{"compound": "CuZrSi2", "space_group": "P4/nmm, #129", "system": "(001) in-plane biaxial strain of -1%", "method": "PET-MAD-S 1.6 (machine-learned potential)", "lowest Γ-point phonon frequency excluding acoustic modes (imaginary reported as negative) [1/cm]": 145.1}
{"compound": "C15 Al2Ca", "method": "PET-OMat-S (machine-learned potential)", "lowest Γ-point phonon frequency excluding acoustic modes (imaginary reported as negative) [1/cm]": 178.4}
{"compound": "Sc2CuNaTe4", "space_group": "P4/mmm, #123", "method": "PET-OMAD-S (machine-learned potential)", "lowest Γ-point phonon frequency excluding acoustic modes (imaginary reported as negative) [1/cm]": -63.22}
{"compound": "VZrHfGeO8", "space_group": "I-4, #82", "method": "MACE-MPA-0 (machine-learned potential)", "lowest Γ-point phonon frequency excluding acoustic modes (imaginary reported as negative) [1/cm]": 69.18}
{"compound": "WTi", "space_group": "Cmmm, #65", "system": "(001) biaxial strain, ε_∥ = -3%, ε_⊥ = 0", "method": "DFT-PBE", "lowest Γ-point phonon frequency excluding acoustic modes (imaginary reported as negative) [1/cm]": 157.5}
{"compound": "double perovskite WMgSr2O6", "space_group": "I4/m, #87", "system": "(001) in-plane biaxial strain of -1%", "method": "DFT-PBE", "lowest Γ-point phonon frequency excluding acoustic modes (imaginary reported as negative) [1/cm]": 47.67, "mean high-frequency relative permittivity": 4.350, "directionally averaged long-wavelength refractive index": 2.086, "Δn (n_e − n_o)": 0.018}
{"compound": "Zn3MgO4", "space_group": "Pmm2, #25", "system": "(001) in-plane biaxial strain of -3%", "method": "PET-OMat-S (machine-learned potential)", "lowest Γ-point phonon frequency excluding acoustic modes (imaginary reported as negative) [1/cm]": 87.53}
{"compound": "Co7PtPd6", "space_group": "P4/mmm", "method": "MACE-MPA-0 (machine-learned potential)", "lowest Γ-point phonon frequency excluding acoustic modes (imaginary reported as negative) [1/cm]": 39.66}
{"compound": "AlGaSb2", "space_group": "P-4m2, #115", "system": "+1% [110] uniaxial strain", "method": "PET-OMat-S (machine-learned potential)", "lowest Γ-point phonon frequency excluding acoustic modes (imaginary reported as negative) [1/cm]": 60.77}
{"compound": "GaIn2YN4", "space_group": "I4/mmm, #139", "method": "PET-OMAD-S (machine-learned potential)", "lowest Γ-point phonon frequency excluding acoustic modes (imaginary reported as negative) [1/cm]": -222.1}
{"compound": "1T-HfSe2", "space_group": "P-3m1", "system": "-1.5% uniaxial strain along [11-20]", "method": "PBE+D3(BJ)", "lowest Γ-point phonon frequency excluding acoustic modes (imaginary reported as negative) [1/cm]": 97.82}
{"compound": "NiCoAs2", "space_group": "P-3m1, #164", "system": "-1.6% [11-20] uniaxial strain", "method": "DFT-PBE", "lowest Γ-point phonon frequency excluding acoustic modes (imaginary reported as negative) [1/cm]": 112.9}
{"compound": "BaGa2Al2", "space_group": "C2/m", "method": "SevenNet-l3i5 (machine-learned potential)", "lowest Γ-point phonon frequency excluding acoustic modes (imaginary reported as negative) [1/cm]": 42.91}
{"compound": "Ti2WVO8", "space_group": "Pmmm, #47", "method": "SevenNet-l3i5 (machine-learned potential)", "remark": "doubtful: it relaxed to a cell whose proportions differ from the given one's by over 8%", "lowest Γ-point phonon frequency excluding acoustic modes (imaginary reported as negative) [1/cm]": -179.9}
{"compound": "BiSbSe3", "space_group": "R3m, #160", "method": "PBE+D3(BJ)", "lowest Γ-point phonon frequency excluding acoustic modes (imaginary reported as negative) [1/cm]": 48.47}
{"compound": "CdMgTe2", "space_group": "R3m, #160", "system": "using the MgZnTe2 cell parameters", "method": "DFT-r2SCAN", "lowest Γ-point phonon frequency excluding acoustic modes (imaginary reported as negative) [1/cm]": 22.35}